When the band of the C-N stretch of NH bonded to C and two Co (one mode per cell) at the reacting site after the step aniline → NHPh* + H* (aniline dissociates at a bond to H) on clean Co(0001) (0.8 nm² surface cell) is calculated with rev-vdW-DF2 (remark: the product may have lower forms), the mean internuclear distance r of the bonds taking part in the stretch is 1.398 Å.
When interstitial Al in zinc-blende GaP in F-43m (charge +1) is calculated with GGA-PBEsol, the minimum principal value of the onsite force-constant tensor Φii of the aluminum atom is 7.7 eV/Å², the intermediate principal on-site spring constant k_mid of aluminum is 7.7 eV/Å² and the maximum principal value of the onsite force-constant tensor Φii of the aluminum atom is 14.3 eV/Å².
When the P_Si–H complex near the Si(001)/Al₂O₃ interface (top interface Al₂O₃/Si(001), no. 1, 3.2 Å on the Si side) is calculated with HISS (remark: one site in one model; includes a wider rearrangement of the stack; the passivant doesn't stay bonded at the defect; not checked against measurements), the E_bind (isolated H atom reference, EF = E_VBM(Si), > 0 if bound) is 1.27 eV, the binding energy relative to an isolated H atom with the Fermi level at Si midgap (positive = bound) is 1.44 eV and the hydrogen binding energy referenced to the free atom for a Fermi level at the silicon conduction band edge (positive when bound) is 2.15 eV.
When Co at the Σ7 (321)[-111] symmetric tilt grain boundary in fcc Ir (substituting for Ir, 3.62 solute atoms per nm²) is calculated with LDA + Landauer transport (remark: the same calculation in r2SCAN missed its lab check on pure metals' clean boundaries; what a magnetic solute adds depends strongly on the functional; may not be converged), the change in specific resistance relative to the clean grain boundary is 0.061 fΩ m², the Sharvin-corrected specific resistance is 0.775 fΩ m², the mean probability of electron backscattering at the interface is 61.1 % and the area-normalized Landauer conductance is 0.7882 ×10¹⁵ S/m².
We ran optB88-vdW//rev-vdW-DF2 on adsorbed CH₃C(O)CHCCH₂ on the Al/Cu-terminated (001) facet of the η2 phase of CuAl (lattice parameters a > c > b) (remark: the same calculation in rev-vdW-DF2 missed its lab check on binding energies) and found that its Gibbs free energy change on adsorption (harmonic) at 200 °C and 10 Pa is -1.93 eV, its Gibbs free energy change on adsorption (harmonic) at 300 °C and 10 Pa is -1.62 eV and its Gibbs free energy change on adsorption (harmonic) at 400 °C and 10 Pa is -1.32 eV.
We ran r²SCAN on HSE06 geometries on Mo on the In site neighboring Al on the In site (Mo(In)–Al(In)) in bixbyite In₂O₃ in Ia3̄ (charge +2, spin 1/2, on the In site with 6 O at a mean 2.18 Å and the In site with 6 O at a mean 2.19 Å, about C1 symmetry, nucleus: O with 1 Mo at 1.94 Å and 3 In at 2.23 to 2.35 Å, 1.94 Å from the atom with the most spin) (remark: in a test radical the isotropic part was over 25% off the all-electron value) and found that its ¹⁷O Fermi contact term is -7.90 MHz and its ¹⁷O anisotropic HFCC A_aniso (A∥ = A_iso + 2A_aniso) is -7.81 MHz.
When the reaction H2(g) + Cl* → H* + HCl(g) (exchange with a surface group; the molecule's H atom bonds to the surface group's Cl atom, and the rest of the molecule stays on the surface) at a surface Ga atom on otherwise clean (101̄0)-oriented GaN surface (H* on an N next to the site, 1.32 nm² cell) is calculated with r²SCAN+rVV10 (remark: the saddle covers only part of the step), the R(H-Cl) in the transition-state geometry, new bond is 3.15 Å, the transition-state interatomic distance of the H–H bond broken in the reaction is 0.75 Å, the transition-state interatomic distance of the Ga–Cl bond broken in the reaction is 3.14 Å and the lower bound on the TS imaginary frequency is 59 1/cm.
When the P vacancy neighboring Si on the In site (V(P)–Si(In)) in InP (charge 0, Cs symmetry, local vibrational mode: the 4th highest of 6, in a phonon gap) is calculated with r²SCAN, the fractional contribution of the defect's silicon atom to the kinetic energy of the mode is 0.56, the mode KE fraction on one P at 2.36 Å from defect Si (higher of 2 values) is 0.09, the mode KE fraction on one P at 2.36 Å from defect Si (lower of 2 values) is 0.08, the mode kinetic energy fraction on the top contributor of 3 nearby In atoms is 0.06, the modal KE fraction (nearby In, 2nd highest value of 3) is 0.06 and the kinetic energy distribution (KED) fraction for one phosphorus atom 2.38 Å from the defect's silicon is 0.04.
We ran PBEsol on HSE06 geometries on Ga on the Al site neighboring C on the O site (Ga(Al)–C(O)) in sapphire (Al₂O₃) (charge +3, spin 1/2, about C1 symmetry, nucleus: Ga with 5 O at 1.91 to 2.05 Å and 1 C at 2.12 Å, part of the defect, 2.12 Å from the atom with the most spin) (remark: the isotropic part lacks core polarization) and found that its Fermi contact term for ⁶⁹Ga is 142 MHz and its b(⁶⁹Ga) (axial hf term, A∥ = a + 2b) is 18.5 MHz.
When Gaᵢ migration in B₂Nb in P6/mmm is calculated with RPBE on r²SCAN geometries (remark: not checked against measurements), the migration barrier in all three dimensions is 3.75 eV, the transition-state solution energy of Ga, highest saddle, vs. elemental bulk Ga is 11.92 eV, the energy cost of the true interstitial over the most stable form, where it replaces a host atom on its site is 3.48 eV and the activation energy for migration as a true interstitial, with no stop on a host atom's site is 0.27 eV.
When an O atom (bonded to H and C, and to La of the surface; donating an H bond to O) of intact adsorbed MeOH on hexagonal La₂O₃(0001) hydroxylated to 10.0 OH groups/nm² (adsorbate coverage of 0.83 per nm²) is calculated with r²SCAN ΔSCF on r²SCAN+rVV10 geometries (remark: its lab check passed, but had no case like this; one of several forms of this termination; the surface is metastable, as it has a lower form; a bond of the surface opens; a little less sure, as it converged slowly), the O 1s core-level binding energy (CLBE, from the surface's pre-adsorption vacuum level, aligned to one measured peak) is 536.39 eV.
We ran ωB97X-D3(BJ) on gaseous Se(OiPr)2⁺ (doublet, cation of: diisopropoxoselenium) and found that its zero-point energy EZP is 5.387 eV.
We ran a mean-field microkinetic model on optB88-vdW//rev-vdW-DF2 (worse than guessing on published processes) on thermal ALD of W on W(110) using WOCl₄ and Zn(C₂H₅)₂ (doses: 10 Pa for 2 s then 100 Pa for 10 s, with 5 s purges) (remark: this model missed its lab check; no growth of W, with solid C favoured; that may be false, as this functional puts deposition too far uphill; not yet steady) and found that its net GPC (W, 100 °C) is 0.096 atoms/nm².
We ran r²SCAN+rVV10//rev-vdW-DF2 on the reaction CuI(g) → Cu(s) + 1/2 I2(g) (remark: this method missed its lab check, putting depositions too far uphill) and found that its ΔE_rxn (electronic) is -1.96 eV, its free energy change of the reaction at 200 °C, 1 bar of each gas is -1.49 eV, its free energy change of the reaction at 300 °C, 1 bar of each gas is -1.40 eV and its free energy change of the reaction at 400 °C, 1 bar of each gas is -1.30 eV.
We ran rev-vdW-DF2 on Al(N(CH3)2)(iPr-amd) adsorbed on Al/Cu-terminated θ-CuAl2(101) (iPr-amd: N,N'-diisopropylacetamidinate) and found that its d_max(C-N) within the adsorbate is 1.48 Å.
When a Ga atom (in CH3Ga; bonded to C, and to 3 O of the surface) of the adsorbed product of the step O-H* + O-GaMe2* → (O)2GaMe* + CH4 (earlier: GaMe3 binds at O-H and loses Me as CH4) on amorphous InGaZnO₄ with a surface OH density of 6.9 nm⁻² (adsorbate coverage of 0.86 per nm²) is calculated with HSE06 ΔSCF on r²SCAN+rVV10 geometries (remark: its lab check passed, but had no case like this; one small patch, and a learned potential made the glass; the surface is metastable, as it has a lower form; the product may have lower forms), the EB(Ga 2p3/2) − EB(substrate Ga 2p3/2) is 0.48 eV.